Simulation summary

r2SCAN+rVV10 predicts that wurtzite-structure GaN with 8.33% of its cation sites occupied by Nd (zero stress, one Ga44Nd4N48 special quasirandom structure (SQS)) has a mean Born effective charge of gallium at right angles to the c axis of 2.67 e, a mean c-axis Born effective charge of Ga of 2.79 e, a mean Born effective charge of neodymium at right angles to the c axis of 3.45 e, a mean c-axis Born effective charge of Nd of 3.68 e, a mean Born effective charge of nitrogen at right angles to the c axis of -2.73 e and a mean c-axis Born effective charge of N of -2.86 e. r2SCAN+rVV10 gives wurtzite-structure GaN with 16.7% of its cation sites occupied by Y ((0001) film, εxx = εyy = -3%, single SQS cell (Ga40Y8N48)) a mean Born effective charge of gallium at right angles to the c axis of 2.62 e, a mean c-axis Born effective charge of Ga of 2.78 e, a mean Born effective charge of yttrium at right angles to the c axis of 3.31 e, a mean c-axis Born effective charge of Y of 3.44 e, a mean Born effective charge of nitrogen at right angles to the c axis of -2.74 e and a mean c-axis Born effective charge of N of -2.89 e. r2SCAN+rVV10 gives Hf0.5Zr0.5O2 in the tetragonal P42/nmc structure with Ga replacing 6.25% of the cations, charge-balanced by vacancies on 1.56% of the O sites (in-plane cell vectors of the polar phase's (111) plane scaled by -1% biaxial strain, own orientation of lowest energy, one special quasi-random Hf15Zr15Ga2O63 cell) (remark: the tetragonal cell is distorted, and is tetragonal only on average) a mean Z* of Ga of 3.33 e, a mean Z* of Hf of 5.21 e, a mean Z* of Zr of 5.34 e and a mean Z* of O of -2.62 e. r2SCAN+rVV10 predicts that wurtzite-structure GaN with 16.7% of its cation sites occupied by In ((0001) film, εxx = εyy = -3%, single SQS cell (Ga40In8N48)) has a mean Born effective charge of gallium at right angles to the c axis of 2.62 e, a mean c-axis Born effective charge of Ga of 2.80 e, a mean Born effective charge of indium at right angles to the c axis of 2.74 e, a mean c-axis Born effective charge of In of 2.90 e, a mean Born effective charge of nitrogen at right angles to the c axis of -2.64 e and a mean c-axis Born effective charge of N of -2.82 e. r2SCAN+rVV10 gives wurtzite-structure GaN with 8.33% of its cation sites occupied by Lu ((0001) film, εxx = εyy = -3%, single SQS cell (Ga44Lu4N48)) a mean Born effective charge of gallium at right angles to the c axis of 2.61 e, a mean c-axis Born effective charge of Ga of 2.78 e, a mean Born effective charge of lutetium at right angles to the c axis of 2.88 e, a mean c-axis Born effective charge of Lu of 2.98 e, a mean Born effective charge of nitrogen at right angles to the c axis of -2.64 e and a mean c-axis Born effective charge of N of -2.80 e. r2SCAN+rVV10 gives tetragonal (P42/nmc) Hf0.5Zr0.5O2 with Ga on 12.5% of the cation sites and compensating vacancies on 3.12% of the O sites (clamped to the polar phase's (001) plane at -2% biaxial strain, in its own lowest orientation, one quasi-random Hf14Zr14Ga4O62 cell) (remark: the tetragonal cell is distorted, and is tetragonal only on average) a mean Z* of Ga of 3.32 e, a mean Z* of Hf of 5.19 e, a mean Z* of Zr of 5.28 e and a mean Z* of O of -2.58 e. r2SCAN+rVV10 gives wurtzite-structure GaN with 18.8% cation-site occupancy by silicon and 6.25% charge-compensating metal-site vacancies (zero stress, one Ga36Si9N48 special quasirandom structure (SQS)) a mean Born effective charge of gallium at right angles to the c axis of 2.65 e, a mean c-axis Born effective charge of Ga of 2.79 e, a mean Born effective charge of silicon at right angles to the c axis of 3.15 e, a mean c-axis Born effective charge of Si of 3.18 e, a mean Born effective charge of nitrogen at right angles to the c axis of -2.58 e and a mean c-axis Born effective charge of N of -2.69 e. r2SCAN+rVV10 gives wurtzite-structure GaN containing 4.17 at.% beryllium and 4.17 at.% tin relative to total cations (zero stress, one Ga44Be2Sn2N48 special quasirandom structure (SQS)) a mean Born effective charge of gallium at right angles to the c axis of 2.63 e, a mean c-axis Born effective charge of Ga of 2.77 e, a mean Born effective charge of beryllium at right angles to the c axis of 1.88 e, a mean c-axis Born effective charge of Be of 1.92 e, a mean Born effective charge of tin at right angles to the c axis of 3.23 e and a mean c-axis Born effective charge of Sn of 3.39 e. r2SCAN+rVV10 gives wurtzite GaN with Mg on 16.7% of the cation sites and Zr on 16.7% of the cation sites (stress-free, one quasi-random Ga32Mg8Zr8N48 cell) a mean Born effective charge of gallium at right angles to the c axis of 2.70 e, a mean c-axis Born effective charge of Ga of 2.80 e, a mean Born effective charge of magnesium at right angles to the c axis of 1.88 e, a mean c-axis Born effective charge of Mg of 2.04 e, a mean Born effective charge of zirconium at right angles to the c axis of 3.85 e and a mean c-axis Born effective charge of Zr of 4.26 e. r2SCAN+rVV10 predicts that t-phase ZrO2 (space group P42/nmc) with 3.12 cation% Ga and 3.12 cation% Ta (zero stress, one Zr30GaTaO64 special quasirandom structure (SQS)) has a mean Z* of Ga of 3.34 e, a mean Z* of Zr of 5.44 e, a mean Z* of Ta of 6.32 e and a mean Z* of O of -2.70 e. r2SCAN+rVV10 predicts that wurtzite-structure GaN with 33.3% of its cation sites occupied by In ((0001) film, εxx = εyy = -2%, single SQS cell (Ga32In16N48)) has a mean Born effective charge of gallium at right angles to the c axis of 2.66 e, a mean c-axis Born effective charge of Ga of 2.83 e, a mean Born effective charge of indium at right angles to the c axis of 2.77 e, a mean c-axis Born effective charge of In of 2.93 e, a mean Born effective charge of nitrogen at right angles to the c axis of -2.69 e and a mean c-axis Born effective charge of N of -2.87 e. r2SCAN+rVV10 predicts that ZrO2 in the tetragonal P42/nmc structure with Ga replacing 6.25% of the cations, charge-balanced by vacancies on 1.56% of the O sites (in-plane cell vectors of the polar phase's (111) plane scaled by +1% biaxial strain, own orientation of lowest energy, one special quasi-random Zr30Ga2O63 cell) has a mean Z* of Ga of 3.30 e, a mean Z* of Zr of 5.37 e and a mean Z* of O of -2.66 e.